Computed values

## 4H-silicon carbide, Be–Be complex (BeSi–BeSi), 4H, charge state -1, S = 1/2, hh configuration on the Si sublattice, approx. C1 symmetry
DD-PBE0 on HSE06 geometries results
combined contribution of all beryllium atoms to the net spin magnetisation: 0.06 electrons
combined contribution of all carbon atoms to the net spin magnetisation: 0.89 electrons
combined contribution of all silicon atoms to the net spin magnetisation: 0.05 electrons

## beta-Ga2O3 (C2/m), Be on Ga's site next to Fe on Ga's site, charge -1, spin 5/2, on the Ga site with 4 O at a mean 1.84 Å and the Ga site with 6 O at a mean 2.00 Å, about C1 symmetry
hybrid DFT (HSE06) results
combined contribution of all beryllium atoms to the net spin magnetisation: 0.01 electrons
combined contribution of all iron atoms to the net spin magnetisation: 4.29 electrons
combined contribution of all gallium atoms to the net spin magnetisation: 0.03 electrons
combined contribution of all oxygen atoms to the net spin magnetisation: 0.68 electrons